DFT results

wurtzite AlN, Li replacing Al, charge -1, spin 1/2, about C3v symmetry, nucleus: N with 4 Al at 1.89 to 1.91 Å, 2.88 Å from the atom with the most spin, mean of 3 alike
functional: hybrid DFT (HSE06)
isotropic part of the nitrogen-14 hyperfine tensor: 3.63 MHz
¹⁴N dipolar HFCC A_dip (A∥ = A_iso + 2A_dip): 2.38 MHz
¹⁴N nuclear quadrupole coupling constant: 0.19 MHz
asymmetry parameter of the electric-field-gradient (EFG) tensor: 0.40
∫(ρ↑ − ρ↓) dV over the atom's Voronoi cell: 0.041 electrons
s-projected spin magnetization within the atom's PAW sphere: 0.002 electrons

c-BN, Mg replacing B paired with C replacing N, charge +1, spin 1/2, about C1 symmetry, nucleus: N with 3 B at 1.52 to 1.53 Å and 1 Mg at 1.93 Å, with the most spin
functional: DD-PBE0 on HSE06 geometries
remark: probably depends on the cell's size
isotropic part of the nitrogen-14 hyperfine tensor: 14.8 MHz
¹⁴N dipolar HFCC A_dip (A∥ = A_iso + 2A_dip): 21.0 MHz
¹⁴N nuclear quadrupole coupling constant: 0.74 MHz
∫(ρ↑ − ρ↓) dV over the atom's Voronoi cell: 0.369 electrons

hexagonal GaN, Li replacing Ga paired with Ge replacing Ga, charge 0, spin 1/2, about Cs symmetry, nucleus: N with 4 Ga at 1.94 to 1.96 Å, 2.99 Å from the atom with the most spin, mean of 2 alike
functional: hybrid DFT (HSE06)
isotropic part of the nitrogen-14 hyperfine tensor: 4.20 MHz
¹⁴N dipolar HFCC A_dip (A∥ = A_iso + 2A_dip): 2.50 MHz
¹⁴N nuclear quadrupole coupling constant: 0.21 MHz
asymmetry parameter of the electric-field-gradient (EFG) tensor: 0.39
∫(ρ↑ − ρ↓) dV over the atom's Voronoi cell: 0.044 electrons
s-projected spin magnetization within the atom's PAW sphere: 0.002 electrons